{"formula": "ordered Si0.5Ge0.5", "sg": "P3m1", "case": "under biaxial strain of +0.8% in the (0001) plane", "xc": "GFN1-xTB (tight binding)", "V/N [Å³ per atom]": 23.4}
{"formula": "PtCuAl4", "sg": "P4/mmm", "case": "at 4 GPa", "xc": "EAM (force field)", "V/N [Å³ per atom]": 16.5}
{"formula": "TiV3O8", "sg": "P2/m", "case": "+0.5% biaxial strain in the (001) plane", "xc": "r²SCAN", "V/N [Å³ per atom]": 10.0}
{"formula": "Ga2AsBi", "sg": "P-4m2", "xc": "r²SCAN", "V/N [Å³ per atom]": 22.6}